| crystal | space group | case | functional | metastable (2+/1+) thermodynamic transition level above the valence band edge [eV] | metastable (2+/1+) thermodynamic transition level below the conduction band edge [eV] | metastable (1+/0) thermodynamic transition level above the valence band edge [eV] | metastable (1+/0) thermodynamic transition level below the conduction band edge [eV] |
|---|---|---|---|---|---|---|---|
| monoclinic HfO2 | P21/c | S on O's site next to Zr on Hf's site | hybrid DFT (HSE06) | 2.53 | 3.16 | 1.53 | 4.16 |